Computed values

* Ni2Pd3Ti4 [C2/m]: r²SCAN mean Bader charge (Ti) 1.30 e, mean Bader charge (Ni) -0.84 e, mean Bader charge (Pd) -1.18 e